Computed values

monoclinic Ca3Cu3Ga6SnSi2 [C2]
functional: PET-OMAD-S (machine-learned potential)
speed of sound (shear waves, polycrystal): 2.158 km s⁻¹
Debye temperature (elastic): 273.3 K

Ru3Co3Rh2 [Pmm2]
functional: MACE-MPA-0 (machine-learned potential)
speed of sound (shear waves, polycrystal): 3.406 km s⁻¹
Debye temperature (elastic): 482.0 K

monoclinic Sr2CaCu3O6 [C2/m]
functional: SevenNet-0 (machine-learned potential)
speed of sound (shear waves, polycrystal): 3.325 km s⁻¹
Debye temperature (elastic): 467.9 K

monoclinic Fe2PtCo4Ni2 [C2/m]
functional: EAM (force field)
speed of sound (shear waves, polycrystal): 2.193 km s⁻¹
Debye temperature (elastic): 327.0 K

triclinic ordered CdSi0.5Ge0.5P0.5As1.5 [P1]
functional: r2SCAN
speed of sound (shear waves, polycrystal): 2.616 km s⁻¹
Debye temperature (elastic): 301.4 K

Nb2TaV2Al [C2/m]
functional: PET-MAD-S 1.6 (machine-learned potential)
speed of sound (shear waves, polycrystal): 2.871 km s⁻¹
Debye temperature (elastic): 375.3 K

rhombohedral ordered AlAs0.5Sb0.5 [R-3m]
functional: r2SCAN
speed of sound (shear waves, polycrystal): 2.747 km s⁻¹
Debye temperature (elastic): 331.9 K

monoclinic ordered Cs0.6Rb0.4I [C2/m]
functional: PBEsol
speed of sound (shear waves, polycrystal): 1.115 km s⁻¹
Debye temperature (elastic): 98.92 K